First-principles data

compound & symmetry & system & method & remark & result \\
\hline
tetragonal Al$_5$AsBa$_4$O$_{12}$Si & #82 & (110) surface plane & DFT (r2SCAN) & may be polar & surface energy 1.23 J/m^2 \\
tetragonal MgO$_6$TeTi & #102 & - & DFT (r2SCAN) & - & net spin moment 0.00 μB per atom \\
rhombohedral CaCo$_{15}$GaS$_{32}$Zn$_7$ & #160 & - & DFT (r2SCAN) & - & bulk modulus B 109 GPa \\
monoclinic BBe$_2$GeN$_5$Si & #5 & - & DFT (r2SCAN) & - & net spin moment 0.00 μB per atom \\
CuSiO3 & P4/mbm & - & r²SCAN+U+rVV10 & - & volumetric mass density 3.42 g/cc; E$_{compound}$ − E$_{competing}$ phases 109 meV/atom \\
ZrNiSi2 & P4/nmm & (001) surface & DFT (r2SCAN) & - & surface energy 1.69 J/m^2 \\
orthorhombic Ba$_4$Mn$_2$O$_7$ & #64 & - & DFT (r2SCAN) & - & modulus of elasticity in shear 48 GPa; elastic modulus 123 GPa \\
orthorhombic B$_{12}$Nb$_{11}$W & #38 & O$_{i}$ & DFT (r2SCAN) & - & interstitial oxygen binding energy -0.30 eV; relaxation volume of one O interstitial 8.0 Å3; total magnetic moment of the cell with one extra O atom relative to the pristine cell 0.00 μ_B \\